DFT results

Calculations on the (001) facet of Sn<sub>2</sub>Nb in Fddd (Sn-terminated, with Nb beneath and, on the other side, terminated by 2 Sn, with Sn beneath) with DFT-r2SCAN yield a mean surface energy of 1.11 J/m² and a mean tensile surface stress averaged over directions of 1.2 N/m. With DFT-r2SCAN, we obtain for the (100) facet of TiZr<sub>3</sub>O in Pm-3m (ZrTi-terminated, with Zr<sub>2</sub>O beneath and, on the other side, Zr<sub>2</sub>O-terminated, with ZrTi beneath) a mean surface energy of 1.63 J/m² and a mean tensile surface stress averaged over directions of 2.3 N/m. With r2SCAN with HSE06 band edges, we obtain for Se<sub>Si</sub> in Mg<sub>2</sub>SiSe<sub>4</sub> in Pnma a zero phonon line (hole capture at charge -1) of 1.69 eV, a relaxation energy (hole capture at charge -1) of 0.88 eV, a mean phonon energy (hole capture at charge -1) of 13 meV, a lower bound on the Huang Rhys factor (hole capture at charge -1) of 66.7, a classical barrier to nonradiative capture (hole capture at charge -1) of 0.19 eV and an emission peak if radiative (hole capture at charge -1) of 0.81 eV. With DFT-r2SCAN, we obtain for Sc on Al's site next to Y on Al's site in wurtzite AlN in P63mc a transition level above valence band (+1/0) of -0.26 eV and a transition level above valence band (0/-1) of 4.79 eV. Calculations on Te on Sb's site in Cs3Al2Sb3 in P21/m (site 2e at 0.68 0.25 0.27, in the growth that favours it most) with r2SCAN+rVV10 with HSE06 band edges (remark: further charges may be stable) yield a formation energy with Fermi level at valence band top (charge +1) of -0.40 eV and a formation energy with Fermi level at valence band top (charge 0) of 0.81 eV. Calculations on As<sub>P</sub> in magnesium tetraphosphide in P2<sub>1</sub>/c (4e site, x = 0.25, y = 0.21, z = 0.75, in the growth limit that most favours the defect) with r2SCAN with HSE06 band edges yield a formation energy with Fermi level at valence band top (charge 0) of 0.11 eV. With DFT-HSE06, we obtain for Al<sub>Sn</sub>–In<sub>Sn</sub> in rutile tin dioxide a net spin moment (charge -1) of 1 μB and a net spin moment (charge -2) of 0 μB. Calculations on Cl<sub>S</sub> in ottemannite tin sesquisulfide (Wyckoff site 4c, atomic coordinates 0.28, 0.25, 0.71) with DFT-HSE06 (remark: further charges may be stable) yield a transition level above valence band (+1/-1) of 1.00 eV and a transition level below conduction band (+1/-1) of 0.33 eV. With r2SCAN with HSE06 band edges, we obtain for Al vacancy in Ga2AlN3 in Imm2 (in the growth that favours it most) a formation energy with Fermi level in mid gap of 7.02 eV. With r2SCAN with HSE06 band edges, we obtain for V<sub>Zn</sub> in BeZnSi<sub>2</sub>N<sub>4</sub> in I-4 a unpaired electrons (charge +1) of 1, a unpaired electrons (charge 0) of 2, a unpaired electrons (charge -1) of 1 and a unpaired electrons (charge -2) of 0.00. With DFT-r2SCAN, we obtain for a random alloy of Zn0.25Cd0.75TiO3 in R-3 a mixing energy of 10.1 meV/atom, an interaction parameter of 0.269 eV per shared site, a density of 5.70 g/cm³ and a volume above Vegard's law of 0.2 %. With r2SCAN+rVV10, we obtain for the (100) facet of ammonium metaarsenite in P2<sub>1</sub>/c (H-terminated, with NH<sub>2</sub>O beneath) a tensile surface stress averaged over directions of 0.1 N/m. Calculations on interstitial H in ThOSe in P4/nmm (in the growth that favours it most) with r2SCAN with HSE06 band edges yield a formation energy with Fermi level at valence band top (charge +1) of 1.08 eV, a formation energy with Fermi level at valence band top (charge 0) of 2.57 eV and a formation energy with Fermi level at valence band top (charge -1) of 3.52 eV. Calculations on In<sub>Cd</sub> in CdHg<sub>3</sub>S<sub>4</sub> in I-42m (under the most favorable growth conditions for the defect) with r2SCAN+rVV10 with HSE06 band edges (remark: Its formation energy is below zero at every Fermi level, so either the crystal takes up this defect in bulk, or a competing phase that would limit it isn't listed) yield a formation energy with Fermi level at valence band top (charge +1) of -0.96 eV and a formation energy with Fermi level at valence band top (charge 0) of -0.15 eV. With DFT-r2SCAN, we obtain for the (013) facet of PdAg<sub>2</sub>O<sub>2</sub> in Immm (O-terminated, with Ag beneath, from the bulk band edges) an ionization energy of 5.53 eV. With DFT-HSE06, we obtain for S<sub>As</sub> in InAsS<sub>3</sub> in Cmc2<sub>1</sub> a transition level above valence band (+1/-1) of 0.54 eV and a transition level below conduction band (+1/-1) of 0.96 eV. Calculations on B interstitial migration in AlB2-type zirconium diboride (path: the easiest) with r2SCAN on a learned potential's paths yield a migration barrier of 0.41 eV. With DFT-r2SCAN, we obtain for the (110) facet of In<sub>5</sub>Ti<sub>2</sub> in P4/mbm (terminated by 2 In (out of TiIn<sub>2</sub>), with Ti (out of TiIn<sub>2</sub>) and 2 In beneath) an outer atoms move out from slab middle (In) of 0.06 Å. Calculations on the (011) facet of Sn<sub>2</sub>GaInBa<sub>3</sub> in Imm2 (Ba-terminated, with Sn and In beneath) with DFT-r2SCAN yield a work function of 2.41 eV. With r2SCAN with HSE06 band edges, we obtain for Al on Si's site in Ca5Si2N6 in C2/m (site 4i at 0.33 0 0.43, in the growth that favours it most) (remark: further charges may be stable) a formation energy with Fermi level in mid gap of -0.10 eV. Calculations on interstitial Y in Y2MgSe4 in Fd-3m with r2SCAN+rVV10 with HSE06 band edges (remark: further charges may be stable) yield a unpaired electrons (charge +3) of 0.00 and a unpaired electrons (charge +2) of 1. With DFT-HSE06, we obtain for the (100) surface of TiSn2O6 in P42/mnm (ending in 3 O over TiSn2, from the bulk band edges) an ionization energy of 8.92 eV. With DD-RSH-CAM, we obtain for Sn<sub>C</sub> in 4H-silicon carbide (2b position, fractional coordinates 1/3, 2/3, 0.44) a transition level above valence band (+3/+2) of 0.26 eV, a transition level below conduction band (+3/+2) of 3.09 eV, a transition level above valence band (+2/+1) of 0.58 eV, a transition level below conduction band (+2/+1) of 2.78 eV, a transition level above valence band (+1/0) of 1.09 eV and a transition level below conduction band (+1/0) of 2.27 eV. With r2SCAN+rVV10, we obtain for a self-trapped hole in Hg2As3Br in C2/c (remark: no self-trapped carrier was found) a trapping energy of 0.00 eV. Calculations on V<sub>O</sub> in 6H-perovskite MgBa<sub>3</sub>Sb<sub>2</sub>O<sub>9</sub> (6h site at (0.52, 0.04, 0.25)) with DD-RSH-CAM (remark: further charges may be stable) yield a transition level above valence band (+2/0) of 3.97 eV, a transition level below conduction band (+2/0) of 2.48 eV, a transition level above valence band (0/-2) of 5.29 eV and a transition level below conduction band (0/-2) of 1.16 eV. With r2SCAN+rVV10, we obtain for Ta<sub>4</sub>RuCo<sub>2</sub>Se<sub>12</sub> in C2/m a layer thickness between outermost nuclei of 5.21 Å, a layer strain when freed of -0.2 %, a layer spacing in the crystal of 6.63 Å and a shortest contact between layers of 3.53 Å. Calculations on V<sub>Li</sub> in Nb<sub>6</sub>LiCl<sub>19</sub> in Pmma with r2SCAN+rVV10 with HSE06 band edges yield a unpaired electrons (charge 0) of 1 and a unpaired electrons (charge -1) of 0.00. Calculations on the (010) facet of PbCsPSe<sub>4</sub> in Pnma (terminated by half a plane of Se, with CsPbPSe<sub>2</sub> beneath, from the bulk band edges) with DFT-HSE06 yield an ionization energy of 5.61 eV. Calculations on the (001) surface of K2Fe(SO4)2·6H2O in P21/c (ending in H (out of OH2) over H, OH (out of OH2), 2 O, H, K, SO2H, O, H, FeO2, H, O, SO2H, K, H, 2 O, OH2, H, H, OH2 and 2 O) with r2SCAN+U yield an outer atoms move out from slab middle (H) of -0.70 Å. Calculations on In<sub>i</sub> in monoclinic indium niobate with r2SCAN with HSE06 band edges (remark: further charges may be stable) yield a transition level above valence band (+3/+1) of 3.81 eV and a transition level below conduction band (+3/+1) of 0.99 eV. With r2SCAN+rVV10, we obtain for the (100) facet of orthorhombic silicon diselenide (Se-terminated, with Si beneath) a tensile surface stress averaged over directions of 0.0 N/m. Calculations on a statistically disordered mixed crystal of B<sub>0.077</sub>Al<sub>0.923</sub>P in F-43m with DFT-HSE06 yield a computed band gap of 2.18 eV.